Simulation summary

Formula; Symmetry; System; Theory; Result
In-Cu compound InCu; No. 194; -; AM05; V/N 18.3 A^3/atom
Nb-V-Mn compound Nb2VMn3; No. 123; +3% (110) biaxial strain; r2SCAN; "unit cell dimension a 2.994 angstrom; c 9.249 angstrom; ρ_calc 8.059 g/cm^3; mean distance to the closest neighbouring atom 2.551 angstrom; shortest Mn nearest-neighbour distance 2.504 angstrom; first-shell Mn bond distance (max.) 3.193 angstrom"
InGaZnO4; R3m; -1% biaxial strain in the (0001) plane; r2SCAN; V/N 11.6 A^3/atom
SrBaCsO6I; No. 146; -; r2SCAN; total (electronic + ionic) dielectric constant 11.2